First-principles data

crystal, space group, system, theory, remark, result
zinc-blende SiGe, F-43m, "Zr migration by the interstitial mechanism, an ordered alloy, path: the lowest for long-range travel, charge +1", hybrid DFT (HSE06), a change of spin could lower the barrier; not checked against measurements, "E_mig 2.39 eV; ΔVm (> 0 if the migration barrier rises under compression) 10.6 Å³; dE_m/dε for in-plane biaxial strain, (001) plane (ε > 0 in tension, min. over orientations) -75 meV/%; highest slope of migration energy vs. tensile biaxial strain in the (001) plane among hop orientations -68 meV/%; min. dE_m/dε over orientations (uniaxial stress ∥ [110], tensile ε > 0) -88 meV/%; largest (most positive) strain coefficient of the migration energy among orientations, under uniaxial tension along [110] 23 meV/%"
a free-standing (101) film of 5 cation layers cut from tetragonal (P42/nmc) ZrO2, -, "indexed on a 3.6 × 3.6 × 5.2 Å cell, with 3 HCl taken up on each face per 45 Å² cell", r²SCAN+rVV10, not checked against measurements, "Δd_1,2/d_bulk (cation layers counted from the surface, average of both surfaces) 3.3 %; Δd_2,3/d_bulk (cation layers counted from the surface, average of both surfaces) 1.5 %"
Si, Fd-3m, "ordered alloy with C substituting for 1 of 16 Si atoms, modeled as electrically neutral Si15C in a F-43m cell", DFT (PBEsol), -, mean a-axis lattice parameter in terms of the host cell 5.303 Å
amorphous-phase Ga2O3, -, "O atom (bonded to 3 Ga; 2.56 Å from the defect) at interstitial H (charge -1; as a hydroxyl; nearest metals Ga at 2.0 Å, Ga at 2.5 Å, Ga at 2.5 Å, Ga at 3.1 Å and Ga at 3.7 Å)", HSE06 on r²SCAN geometries, "such values missed their lab check; a learned potential made the glass; metals trap two of the electrons, and in HSE06 such forms are almost never as stable as charge +1", ¹⁷O QCC (C_Q) 5.58 MHz
interstitial H in amorphous Ga-Zn oxide (Ga:Zn = 1:1), -, mean over sites, DD-PBE0, "a learned potential made the glass; not checked against measurements; leaves out levels buried in the valence band, so may be too shallow; some of its traps are shallow in r2SCAN, and may ionise in a larger cell", "filled Kohn-Sham defect level relative to the conduction band minimum (charge -1, as a hydroxyl beside two trapped electrons) -2.77 eV"
"ZrO2:Ge (Pca2₁, Ge on 6.25% of cation sites)", -, "no applied stress, random alloy modelled by one Zr30Ge2O64 SQS, single-domain, axis convention: 1 the longest axis, 3 parallel to P on the fluorite-referenced branch", DFT (r2SCAN), not checked against measurements, stiffness tensor element c44 76 GPa; stiffness tensor element c55 52 GPa; stiffness tensor element c66 92 GPa
first transition state in the aqueous cleavage of the Si-O bond of Si(OH)3-OB(OH)2 (a cluster model of borosilicate glass) by OH⁻, -, "3 further explicit waters, etchant at 1 mol/L, associative path; at this point: Si-O forms and H transfer", B3LYP-D4/C-PCM, -, "interatomic distance r(Si-O) for the bond to the departing group 1.675 Å; magnitude of the unstable-mode frequency 516 cm^-1; internuclear distance of the nascent Si–O bond 2.016 Å; ∠(forming bond, bond to LG) 88 °"
the gas-phase dissociative ionization e⁻ + TiCl3(NC4H8) → TiCl3⁺ + NC4H8 + 2 e⁻, -, ligand: pyrrolidino, r²SCAN-D4//ωB97X-D3(BJ), not checked against measurements, thermochemical threshold at 0 K 11.84 eV
Al(C2H5)I2 adsorbed on Al-terminated γ-TiAl(110), -, -, rev-vdW-DF2, "this method missed its lab check on binding energies; some starts fell apart, so it may be short-lived", "G_ads (harmonic), 10 Pa, 200 °C -0.57 eV; G_ads (harmonic), 10 Pa, 300 °C -0.29 eV; G_ads (harmonic), 10 Pa, 400 °C -0.01 eV"
a-InGaZnO4 at a low density of 5.53 g/cm³, -, "O atom (bonded to 2 In and 1 Ga at 1.84 to 2.34 Å), quenched sample no. 5, free of defects", DFT (r2SCAN), such values missed their lab check; a learned potential made the glass, ¹⁷O QCC (C_Q) 5.93 MHz; asymmetry parameter η of the electric field gradient tensor 0.16
amorphous ternary oxide containing indium and gallium in a mole ratio of 1 to 5, -, "In atom (with a share of the trapped electrons; neighbours O at 2.16, 2.19, 2.48 and 2.56 Å; nearest metal Ga at 2.61 Å; 1.82 Å from the defect) at an O vacancy holding one H (charge -1; as H on metal; the missing O was bonded to 3 Ga; nearest metals Ga at 1.6 Å, In at 1.8 Å, Ga at 2.1 Å, Ga at 3.1 Å and Ga at 3.4 Å)", LAK ΔSCF on r²SCAN geometries, "not checked against measurements; a learned potential made the glass; metals trap two of the electrons, and in HSE06 such forms are almost never as stable as charge +1; without the cell's charged background, about 0.2 eV higher per unit of positive charge", "In 3d chemical shift in binding energy, referenced to the average of all In sites in the defect-free film -0.59 eV"
vitreous HfAl2O5, -, "reaction Al-O + NH3 → Al-NH2 + H-O of one molecule with one Al-O bond, pre-reactive complex, one site selected for low ETS: d(Al–O) = 1.8 Å, CN(attacked Al) = 4 O, CN(leaving O) = 3 Al, angles to the bond 120° and 131°", r²SCAN+rVV10, a learned potential made the glass; other bonds change too, net charge on the attacked Al by Bader partitioning 2.48 e; net Bader charge on the departing O -1.65 e; AIM charge on the nitrogen atom from the reactant molecule -1.40 e; Bader charge of the transferred hydrogen 0.43 e